{"formula": "RbLiSe", "sg": "P4/nmm", "xc": "r²SCAN+rVV10", "remark": "without LO-TO splitting", "highest-frequency Γ mode without LO–TO splitting [cm-1]": 363}